Simulation summary

a-InGaZnO4, O atom (bonded to 1 In, 1 Ga and 1 Zn; 3.47 Å from the defect) at interstitial H (charge -1; as a hydroxyl; nearest metals Zn at 2.4 Å, Zn at 2.6 Å, In at 2.8 Å, In at 2.8 Å and In at 2.9 Å) | HSE06 on r2SCAN geometries (remark: such values missed their lab check; a learned potential made the glass; it may ionize in a larger cell; metals trap two of the electrons, and in HSE06 such forms are almost never as stable as charge +1) | C_Q (e²qQ/h) of ¹⁷O: 5.41 MHz